- scheelite-type KTcO4, temperature: 300: Boltzmann equation in r2SCAN r2SCAN direction-averaged lattice thermal conductivity κL at room temperature 0.92 W m-1 K-1, lowest principal lattice thermal conductivity at room temperature from the phonon Boltzmann equation with r2SCAN force constants 0.90 W m-1 K-1, ratio of κL in the most conductive direction to that in the least conductive at room temperature (Boltzmann transport, r²SCAN) 1.03, ⟨Γ/ω⟩ (phonon BTE, r2SCAN, 300 K) 6.1 %, off-diagonal share of the lattice thermal conductivity at room temperature from r2SCAN Boltzmann transport 25 %
- Na3Ca2TaO6 [Fddd], temperature: 300: Boltzmann equation in r2SCAN r2SCAN direction-averaged lattice thermal conductivity κL at room temperature 4.6 W m-1 K-1, lowest principal lattice thermal conductivity at room temperature from the phonon Boltzmann equation with r2SCAN force constants 4.41 W m-1 K-1, ratio of κL in the most conductive direction to that in the least conductive at room temperature (Boltzmann transport, r²SCAN) 1.06, ⟨Γ/ω⟩ (phonon BTE, r2SCAN, 300 K) 1.9 %, off-diagonal share of the lattice thermal conductivity at room temperature from r2SCAN Boltzmann transport 9 %
- ThNCl [P4/nmm, #129]: Boltzmann equation in r2SCAN r2SCAN direction-averaged lattice thermal conductivity κL at room temperature 7.95 W m-1 K-1
- wolframite-type ScTaO4, temperature: 300: Boltzmann equation in r2SCAN r2SCAN direction-averaged lattice thermal conductivity κL at room temperature 9.6 W m-1 K-1, lowest principal lattice thermal conductivity at room temperature from the phonon Boltzmann equation with r2SCAN force constants 7.05 W m-1 K-1, ratio of κL in the most conductive direction to that in the least conductive at room temperature (Boltzmann transport, r²SCAN) 1.71, ⟨Γ/ω⟩ (phonon BTE, r2SCAN, 300 K) 1.6 %, off-diagonal share of the lattice thermal conductivity at room temperature from r2SCAN Boltzmann transport 4 %
- CsInMo2O8 [R-3, #148], temperature: 300: Boltzmann equation in r2SCAN r2SCAN direction-averaged lattice thermal conductivity κL at room temperature 1.1 W m-1 K-1
- Rb2LiPS4 [C2/c, #15], temperature: 300: Boltzmann equation in r2SCAN r2SCAN direction-averaged lattice thermal conductivity κL at room temperature 0.59 W m-1 K-1, lowest principal lattice thermal conductivity at room temperature from the phonon Boltzmann equation with r2SCAN force constants 0.45 W m-1 K-1, ratio of κL in the most conductive direction to that in the least conductive at room temperature (Boltzmann transport, r²SCAN) 1.59, ⟨Γ/ω⟩ (phonon BTE, r2SCAN, 300 K) 5.3 %, off-diagonal share of the lattice thermal conductivity at room temperature from r2SCAN Boltzmann transport 25 %
- Lu2PtO4 [Cmce, #64], temperature: 300: Boltzmann equation in r2SCAN r2SCAN direction-averaged lattice thermal conductivity κL at room temperature 17.2 W m-1 K-1, lowest principal lattice thermal conductivity at room temperature from the phonon Boltzmann equation with r2SCAN force constants 8.26 W m-1 K-1, ratio of κL in the most conductive direction to that in the least conductive at room temperature (Boltzmann transport, r²SCAN) 2.72, ⟨Γ/ω⟩ (phonon BTE, r2SCAN, 300 K) 1.1 %, off-diagonal share of the lattice thermal conductivity at room temperature from r2SCAN Boltzmann transport 2 %
- LaPaO4 [R-3m, #166], temperature: 300: Boltzmann equation in r2SCAN r2SCAN direction-averaged lattice thermal conductivity κL at room temperature 9.6 W m-1 K-1
- perovskite CaSnO3, temperature: 300: Boltzmann equation in r2SCAN r2SCAN direction-averaged lattice thermal conductivity κL at room temperature 7.09 W m-1 K-1, lowest principal lattice thermal conductivity at room temperature from the phonon Boltzmann equation with r2SCAN force constants 6.82 W m-1 K-1, ratio of κL in the most conductive direction to that in the least conductive at room temperature (Boltzmann transport, r²SCAN) 1.09, ⟨Γ/ω⟩ (phonon BTE, r2SCAN, 300 K) 1.9 %, off-diagonal share of the lattice thermal conductivity at room temperature from r2SCAN Boltzmann transport 7 % [experimental value: thermal conductivity = 0.03 W/(cm K) (337.4 K, specimen density 5.08 g/cm3, 0.57% water absorption, second run)]
- Li4ZnWN4 [Pmmn, #59], temperature: 300: Boltzmann equation in r2SCAN r2SCAN direction-averaged lattice thermal conductivity κL at room temperature 9.9 W m-1 K-1, lowest principal lattice thermal conductivity at room temperature from the phonon Boltzmann equation with r2SCAN force constants 7.29 W m-1 K-1, ratio of κL in the most conductive direction to that in the least conductive at room temperature (Boltzmann transport, r²SCAN) 1.59, ⟨Γ/ω⟩ (phonon BTE, r2SCAN, 300 K) 1.7 %, off-diagonal share of the lattice thermal conductivity at room temperature from r2SCAN Boltzmann transport 3 %
- Li4O(O2) [C2/m, #12], temperature: 300: Boltzmann equation in r2SCAN r2SCAN direction-averaged lattice thermal conductivity κL at room temperature 6.87 W m-1 K-1, lowest principal lattice thermal conductivity at room temperature from the phonon Boltzmann equation with r2SCAN force constants 5.75 W m-1 K-1, ratio of κL in the most conductive direction to that in the least conductive at room temperature (Boltzmann transport, r²SCAN) 1.49, mean relative phonon linewidth at room temperature (r2SCAN) 3.3 %, off-diagonal share of the lattice thermal conductivity at room temperature from r2SCAN Boltzmann transport 16 %
- La2O2Te [I4/mmm, #139], temperature: 300: Boltzmann equation in r2SCAN r2SCAN direction-averaged lattice thermal conductivity κL at room temperature 7.7 W m-1 K-1
- TbAgTe2 [P-421m, #113], temperature: 300: Boltzmann equation in r2SCAN r2SCAN direction-averaged lattice thermal conductivity κL at room temperature 0.99 W m-1 K-1, lowest principal lattice thermal conductivity at room temperature from the phonon Boltzmann equation with r2SCAN force constants 0.97 W m-1 K-1, ratio of κL in the most conductive direction to that in the least conductive at room temperature (Boltzmann transport, r²SCAN) 1.03, ⟨Γ/ω⟩ (phonon BTE, r2SCAN, 300 K) 6.1 %, off-diagonal share of the lattice thermal conductivity at room temperature from r2SCAN Boltzmann transport 16 %
- KGaO2 [Pna21, #33], temperature: 300: Boltzmann equation in r2SCAN r2SCAN direction-averaged lattice thermal conductivity κL at room temperature 1.87 W m-1 K-1, lowest principal lattice thermal conductivity at room temperature from the phonon Boltzmann equation with r2SCAN force constants 1.48 W m-1 K-1, ratio of κL in the most conductive direction to that in the least conductive at room temperature (Boltzmann transport, r²SCAN) 1.61, ⟨Γ/ω⟩ (phonon BTE, r2SCAN, 300 K) 5.6 %, off-diagonal share of the lattice thermal conductivity at room temperature from r2SCAN Boltzmann transport 30 %
- PtSe [P42/mmc, #131]: Boltzmann equation in r2SCAN r2SCAN direction-averaged lattice thermal conductivity κL at room temperature 38.3 W m-1 K-1
- ThTa2O7 [C2/m]: Boltzmann equation in r2SCAN r2SCAN direction-averaged lattice thermal conductivity κL at room temperature 2.92 W m-1 K-1
- Sr2CoTaO6 [Fm-3m, #225], temperature: 300: Boltzmann equation in r2SCAN+U r2SCAN direction-averaged lattice thermal conductivity κL at room temperature 7.42 W m-1 K-1
- LuN [Fm-3m, #225], temperature: 300: Boltzmann equation in r2SCAN r2SCAN direction-averaged lattice thermal conductivity κL at room temperature 31.4 W m-1 K-1, lowest principal lattice thermal conductivity at room temperature from the phonon Boltzmann equation with r2SCAN force constants 31.38 W m-1 K-1, ratio of κL in the most conductive direction to that in the least conductive at room temperature (Boltzmann transport, r²SCAN) 1.00, ⟨Γ/ω⟩ (phonon BTE, r2SCAN, 300 K) 1.3 %, off-diagonal share of the lattice thermal conductivity at room temperature from r2SCAN Boltzmann transport 1 %
- Cu2AlBS4 [I-4], temperature: 300: Boltzmann equation in r2SCAN r2SCAN direction-averaged lattice thermal conductivity κL at room temperature 7.3 W m-1 K-1, lowest principal lattice thermal conductivity at room temperature from the phonon Boltzmann equation with r2SCAN force constants 6.75 W m-1 K-1, ratio of κL in the most conductive direction to that in the least conductive at room temperature (Boltzmann transport, r²SCAN) 1.23, ⟨Γ/ω⟩ (phonon BTE, r2SCAN, 300 K) 2.0 %, off-diagonal share of the lattice thermal conductivity at room temperature from r2SCAN Boltzmann transport 2 %
- huntite-type SmAl3(BO3)4, temperature: 300: Boltzmann equation in r2SCAN r2SCAN direction-averaged lattice thermal conductivity κL at room temperature 10.2 W m-1 K-1, lowest principal lattice thermal conductivity at room temperature from the phonon Boltzmann equation with r2SCAN force constants 9.83 W m-1 K-1, ratio of κL in the most conductive direction to that in the least conductive at room temperature (Boltzmann transport, r²SCAN) 1.06, ⟨Γ/ω⟩ (phonon BTE, r2SCAN, 300 K) 1.0 %, off-diagonal share of the lattice thermal conductivity at room temperature from r2SCAN Boltzmann transport 6 %
- Rh2O3(II), temperature: 300: Boltzmann equation in r2SCAN r2SCAN direction-averaged lattice thermal conductivity κL at room temperature 48.35 W m-1 K-1, lowest principal lattice thermal conductivity at room temperature from the phonon Boltzmann equation with r2SCAN force constants 43.89 W m-1 K-1, ratio of κL in the most conductive direction to that in the least conductive at room temperature (Boltzmann transport, r²SCAN) 1.18, off-diagonal share of the lattice thermal conductivity at room temperature from r2SCAN Boltzmann transport 1 %
- Li2PtO3 [C2/m], temperature: 300: Boltzmann equation in r2SCAN r2SCAN direction-averaged lattice thermal conductivity κL at room temperature 4.1 W m-1 K-1
- delafossite CuRhO2 [R-3m, #166], temperature: 300: Boltzmann equation in r2SCAN r2SCAN direction-averaged lattice thermal conductivity κL at room temperature 80.3 W m-1 K-1, lowest principal lattice thermal conductivity at room temperature from the phonon Boltzmann equation with r2SCAN force constants 78.35 W m-1 K-1, ratio of κL in the most conductive direction to that in the least conductive at room temperature (Boltzmann transport, r²SCAN) 1.04, ⟨Γ/ω⟩ (phonon BTE, r2SCAN, 300 K) 0.5 %, off-diagonal share of the lattice thermal conductivity at room temperature from r2SCAN Boltzmann transport 0.0 %